{"formula": "YPtAg₂", "sg": "I4/mmm, tetragonal", "case": "(100) facet, 4.0 Å film", "xc": "WC", "electronic DOS in a window of about ±0.2 eV centered on the Fermi energy [states/eV per atom]": 0.677}
{"formula": "Heusler TiFe₂Al", "case": "(110) facet, 8.1 Å film", "xc": "r2SCAN", "remark": "doubtful", "surface energy [J m⁻²]": 2.20}
{"formula": "Sr4BiBr5", "sg": "C2/m", "case": "(100) surface, 9.2 Å film", "xc": "HSE06", "electron affinity [eV]": 1.66}
{"formula": "TaIrO4", "sg": "C2/m", "case": "(001) surface, 12.7 Å film", "xc": "HSE06", "VBM depth below vacuum [eV]": 4.97}
{"formula": "ZrS2I2", "sg": "C2/m", "case": "sheet, 4 layers", "xc": "r2SCAN+D3(BJ)", "calculated minimum vertical band gap [eV]": 1.604}
{"formula": "TaSn2", "sg": "I4/mcm", "xc": "PBEsol", "electronic DOS in a window of about ±0.2 eV centered on the Fermi energy [states/eV per atom]": 0.577}
{"formula": "Bi₄Se₃", "sg": "C2/m, monoclinic", "xc": "N12", "calculated band gap [eV]": 0.00}
{"formula": "YScO₃ (yttrium orthoscandate)", "sg": "R3, rhombohedral", "case": "Ti(Sc) (site 2 of 2), 1 in 8", "xc": "PBE0", "calculated energy gap between occupied and unoccupied states [eV]": 3.490, "total spin magnetic moment of the cell [μB]": 1, "largest local spin magnetic moment μ_spin [μB]": 0.740}